hexagonal Mo$_2$GaC(0001)/monoclinic Cu$_2$GeSe$_3$(010)
functional: r2SCAN+rVV10 with HSE06 band edges
remark: this method failed a lab check: a barrier's change between two metals on one substrate
electron barrier: -0.23 eV
hole barrier: 0.72 eV